DFT results

[r²SCAN] Al1 Li1 O2 in P3m1, #156: calculated energy gap = 2.76 eV
[PET-MAD-S 1.6+D3(BJ) (machine-learned potential)] Na8 O12 Sn1 Ti3 in C2, #5: volume per atom = 10.9 Å^3/atom
[GGA-PBEsol] Fe1 Ga1 La2 O6 in P4/mmm, #123 (remark: doubtful): largest local spin magnetic moment μ_spin = 2.055 Bohr magnetons
[GGA-PBEsol] ordered MgS0.5Se0.5 in R3m, #160: volume per atom = 24.3 Å^3/atom
[r²SCAN] NaNbN2 in R-3m (remark: doubtful): harmonic mean of the directional hole effective masses = 0.341 m0
[PBE+D3] InAl2NP2 in I-4m2 (remark: doubtful: it includes the strain energy of another functional's geometry): ΔEf = -0.49 eV/atom
[GGA-PBEsol] Bi3 Na5 Sr2 in I4/mmm, #139: density of states within about 0.2 eV of the Fermi energy = 0.026 states/eV per atom
[GGA-PBE] ordered Ta0.5Nb0.5Co3 in P-6m2, #187, uniaxial strain ε = -1.5% along [11-20]: unit-cell parameter c = 4.157 angstrom, crystallographic density Dx = 10.96 g/cc, mean nearest-neighbour (NN) spacing = 2.460 angstrom, d_min(Ta–first shell) = 2.545 angstrom, maximum distance from Ta to its first-shell neighbors = 2.603 angstrom, mean lateral strain ε_lat = 0.413 %
[GGA-PBEsol] Al2 Ga1 N3 in Cmc21, #36, -1.6% (001) biaxial strain (remark: without LO-TO splitting): highest optical phonon frequency at Γ = 809 cm-1
[rev-vdW-DF2] Pt1 Se4 Ta1 in P2/m, #10: density of states within about 0.2 eV of the Fermi energy = 0.524 states/eV per atom
[GGA-PBEsol] Ge1 S1 Se1, nanosheet (remark: doubtful): EA = 5.90 eV
[GGA-PBE] InAl2P3 in P3m1, -3.6% biaxial strain in the (0001) plane, other dimensions held: calculated minimum vertical band gap = 2.070 eV
[WC] Eu1 Sn3 in P4/mmm, #123: calculated energy gap = 0.00 eV
[GGA-PBE] Al1 Bi1 Fe2 O6 in R3, #146: CBM effective mass = 1.72 m0
[GGA-PBE] As1 Cu1 O2 in P21/m, #11, at a pressure of 4 GPa: volume per atom = 12.4 Å^3/atom
[GGA-PBEsol] Br6 Cs1 Ge1 Na1 in F-43m, #216: ΔEf = -1.11 eV/atom